Calculated properties

r²SCAN shifted to the HSE06 gap run on sodium scandium aluminum selenide Na3Sc2AlSe6 (C2/m) finished: long-wavelength limit of the optical refractive index n_∞ = 2.48, high-frequency relative permittivity = 6.14, refractive index n (λ = 589 nm) = 2.70, static electronic birefringence = 0.202, optical birefringence at 589 nm = 0.324, threshold energy for direct absorption of 1 per micrometer = 2.68 eV
r²SCAN+U shifted to the HSE06 gap run on Mn4SiO7 (P63) finished: long-wavelength limit of the optical refractive index n_∞ = 2.21, high-frequency relative permittivity = 4.86, refractive index n (λ = 589 nm) = 2.61, static electronic birefringence = 0.225, optical birefringence at 589 nm = 0.465, threshold energy for direct absorption of 1 per micrometer = 2.45 eV [experimental value: Mn4SiO7 (welinite): refractive index 1.88 (at 589 nm, along c)]
r²SCAN shifted to the HSE06 gap run on Rb2CaBe2S4 (C2/m) finished: long-wavelength limit of the optical refractive index n_∞ = 2.01, high-frequency relative permittivity = 4.02, refractive index n (λ = 589 nm) = 2.06, static electronic birefringence = 0.033, optical birefringence at 589 nm = 0.037, constringence = 25
r²SCAN+U shifted to the HSE06 gap run on α-CoV2O6 (C2/m) finished: long-wavelength limit of the optical refractive index n_∞ = 2.38, high-frequency relative permittivity = 5.66, refractive index n (λ = 589 nm) = 2.52, static electronic birefringence = 0.246, optical birefringence at 589 nm = 0.300, constringence = 12
r²SCAN+rVV10 shifted to the HSE06 gap run on Au(O2)F4 (P-1) finished: long-wavelength limit of the optical refractive index n_∞ = 2.45, high-frequency relative permittivity = 6.02, static electronic birefringence = 1.342, optical birefringence at 589 nm = 1.221, threshold energy for direct absorption of 1 per micrometer = 1.30 eV, computed E_onset − E_g = 0.09 eV
r²SCAN+rVV10 shifted to the HSE06 gap run on K2Pb2Te2S (C2/m) finished: long-wavelength limit of the optical refractive index n_∞ = 2.78, high-frequency relative permittivity = 7.72, refractive index n (λ = 589 nm) = 3.82, static electronic birefringence = 0.400, optical birefringence at 589 nm = 1.216, threshold energy for direct absorption of 1 per micrometer = 1.60 eV
r²SCAN+rVV10 shifted to the HSE06 gap run on Sr3Ga2P4 (Pnnm) finished: long-wavelength limit of the optical refractive index n_∞ = 2.90, high-frequency relative permittivity = 8.43, refractive index n (λ = 589 nm) = 3.26, static electronic birefringence = 0.146, optical birefringence at 589 nm = 0.403, threshold energy for direct absorption of 1 per micrometer = 1.46 eV
r²SCAN+rVV10 shifted to the HSE06 gap run on CsRb5Cl6 (C2/m) finished: long-wavelength limit of the optical refractive index n_∞ = 1.55, high-frequency relative permittivity = 2.40, refractive index n (λ = 589 nm) = 1.57, static electronic birefringence = 0.000, optical birefringence at 589 nm = 0.000, constringence = 50